First-principles data

Calculations on gaseous AlF(OH)2 (name: fluorodihydroxoaluminium) with binary-encounter-Bethe (BEB) theory on Hartree-Fock orbitals with an ωB97M-V threshold (remark: not checked against measurements) yield a total electron-impact ionization cross section Q_ion(200 eV) of 5.75 Å², a total electron-impact ionization cross section Q_ion(500 eV) of 3.65 Å² and a total electron-impact ionization cross section Q_ion(1000 eV) of 2.28 Å².